First-principles data

At the r2SCAN+rVV10 level, MoSn$_{2}$Be$_{3}$Ag$_{6}$Te$_{11}$Br [Cm] shows a ΔH$_{f}$ of -0.12 eV per atom.
According to an optimally tuned hybrid with spin-orbit coupling, AuRb$_{3}$Se$_{2}$ [R$\bar{3}$c] has a calculated bandgap energy of 4.06 eV.
At the r²SCAN level, AlZnLiAs$_{2}$ [P$\bar{4}$m2] shows a magnetization M of 0.00 μB/atom.
At the r²SCAN level, MnCu$_{2}$N$_{2}$ [R$\bar{3}$m] shows a ρ of 6.63 g/cm^3, an E$_{compound}$ − E$_{competing}$ phases of 363 meV atom⁻¹, an E$_{coh}$ per atom of 3.99 eV per atom and a DOS at the Fermi level of 0.43 per eV per atom.